Within DFT-r2SCAN, the 12 O atoms (those within 4 Å of the defect) at an O vacancy holding one H (charge +1; as H on metal; the missing O was bonded to 2 In, 1 Ga and 1 Zn; nearest metals Ga at 1.8 Å, In at 2.2 Å, In at 2.6 Å, Zn at 3.6 Å and Zn at 3.7 Å) in a-InGaZnO<sub>4</sub> at a low density of 5.53 g/cm³ (remark: not checked against measurements; a learned potential made the glass; includes a lasting rearrangement of the glass; without the cell's charged background, about 0.2 eV higher per unit of positive charge) is found to have a mean initial-state ΔE<sub>B</sub>(O 1s) relative to the same atoms with no defect of -0.03 eV.